Formula & Symmetry & Method & Remark & Result \\
\hline
Ca3Al2As4 & C2/c & r²SCAN+rVV10 & - & work of adhesion to Ag(001) by r2SCAN+rVV10 0.97 J/m²; energy of the interface with Ag(001) by r2SCAN+rVV10 1.00 J/m²; wetting ratio with Ag(001) by r2SCAN+rVV10 0.38 \\
P-6m2 InSe (0001) with a P4/mbm V3B2 (100) overlayer & - & r²SCAN+rVV10 & this method failed a lab check: work of separation & work of separation 1.78 J/m² \\
Fd-3m LaRu2(100) on Cmcm Gd3NbO7(010) & - & r²SCAN+rVV10 & this method failed a lab check: work of separation & work of separation 1.95 J/m² \\
Ia-3 Lu2O3 (100) with a Fm-3m TaC (100) overlayer & - & r²SCAN+rVV10 & - & shortest distance across 1.91 Å; interface dipole -0.186 eV \\
P-3m1 PtS2 (0001) with a Fm-3m ThSe (100) overlayer & - & r²SCAN+rVV10 & - & shortest distance across 2.53 Å; interface dipole -3.24 eV \\
P-3m1 HfTe2(0001) on R-3m SrCN2(01-12) & - & r²SCAN+rVV10 & this method failed a lab check: work of separation & work of separation 0.302 J/m² \\
P6_3/m Nb3S4 (10-10) with a Fm-3m Al (110) overlayer & - & r²SCAN+rVV10 & - & work of separation 1.54 J/m²; shortest distance across 2.35 Å; contact potential 0.431 eV \\
bilayer with PtSSe on top of Mo0.5W0.5S2 & - & HSE06 with r²SCAN's spin-orbit shift & - & calculated lower sheet's gap 2.05 eV; calculated upper sheet's gap 2.11 eV \\